Calculated properties

| formula | space group | case | functional | result |
|---|---|---|---|---|
| MgCuLiSiO4 | C2221, orthorhombic | - | HSE06 hybrid DFT | total magnetic moment per atom 0.00 Bohr magnetons per atom |
| Cu3O | I-4m2, tetragonal | - | r2SCAN meta-GGA | E_f -0.25 eV per atom |
| rosiaite-type CoGeTeO6 | - | - | r2SCAN meta-GGA | G 73 GPa; Young's modulus 190 GPa |
| NiCaGe | Pnma, orthorhombic | - | r2SCAN meta-GGA | bulk elastic modulus 82 GPa |
| Mg7Zn5O12 | P4/mmm | - | r2SCAN meta-GGA | total magnetic moment per atom 0.00 Bohr magnetons per atom |
| TiRaN2 | Cmce, orthorhombic | - | r2SCAN+rVV10 | density 6.78 g/cc; formation energy with respect to competing phases -114 meV per atom; atomization energy per atom 5.51 eV per atom |
| AgMnF6 | P-1 | - | r2SCAN+U | maximum local magnetic moment 2.46 Bohr magnetons; μ0M 0.23 T; E(lowest non-FM order) − E(FM) -18 meV per magnetic atom |
| CdAl3PbAs5 | P1 | (22-1) surface | r2SCAN meta-GGA | specific surface energy 0.71 J m⁻² |